First-principles data

ScCoGa2 [Pnma] by r²SCAN → mean Bader charge (Sc) 1.54 e, mean Bader charge (Co) -0.91 e, mean Bader charge (Ga) -0.31 e
Tl2VBr4Cl2 [C2/m, no. 12] by r2SCAN+U+rVV10 → mean Bader charge (Tl) 0.74 e, mean Bader charge (V) 1.81 e, mean Bader charge (Br) -0.55 e, mean Bader charge (Cl) -0.55 e
CrWO4 [Cmmm, no. 65] by r2SCAN+U → mean Bader charge (Cr) 1.94 e, mean Bader charge (W) 2.91 e, mean Bader charge (O) -1.21 e
AlSiSe3 [P-31m, no. 162] by r2SCAN+rVV10 → mean Bader charge (Al) 2.17 e, mean Bader charge (Si) 1.64 e, mean Bader charge (Se) -1.27 e
Mg8Sb [I4/mmm] by r²SCAN → mean Bader charge (Mg) 0.35 e, mean Bader charge (Sb) -2.78 e
UCo2Ge2 [C2/m, no. 12] by r²SCAN → mean Bader charge (U) 1.56 e, mean Bader charge (Co) -0.41 e, mean Bader charge (Ge) -0.36 e
Rh3Zn7 [C2/m, no. 12] by r²SCAN → mean Bader charge (Rh) -0.64 e, mean Bader charge (Zn) 0.27 e
NbVFe2Sb2 [Pm, no. 6] by r²SCAN → mean Bader charge (Nb) 1.09 e, mean Bader charge (V) 1.01 e, mean Bader charge (Fe) -0.65 e, mean Bader charge (Sb) -0.40 e